NH-covered TiN(111) with one group on every site that the next nitrogen layer would occupy, reaction Mo(CO)6 → Mo(CO)5* + CO, lateral cell area: 0.93 nm² / optB88-vdW//r²SCAN+rVV10 (remark: not checked against measurements) / energy change of reaction from isolated reactants to adsorbed products: 0.28 eV / ΔE_r for non-interacting reactants going to non-interacting products: 0.54 eV / energy cost of desorbing the volatile by-product: 0.26 eV